transition-state theory with Eckart tunneling on r2SCAN-D4//ωB97X-D3(BJ) predicts that the gas-phase ligand-exchange reaction MoI4 + BCl3 → MoClI3 + BCl2I (remark: not checked against measurements) has a log₁₀ of the rate coefficient in cm³ molecule⁻¹ s⁻¹ at 100 °C in the high-pressure limit of -21.5, a log₁₀ of the rate coefficient in cm³ molecule⁻¹ s⁻¹ at 200 °C in the high-pressure limit of -20.0, a log₁₀ of the rate coefficient in cm³ molecule⁻¹ s⁻¹ at 300 °C in the high-pressure limit of -18.9 and a log₁₀ of the rate coefficient in cm³ molecule⁻¹ s⁻¹ at 400 °C in the high-pressure limit of -18.2.